Calculated properties

ZnGaPS in R3m / r2SCAN meta-GGA / calculated band gap: 2.28 eV
V5C2 in C2/m, (15-2) surface / r2SCAN meta-GGA / surface formation energy: 3.09 J/m^2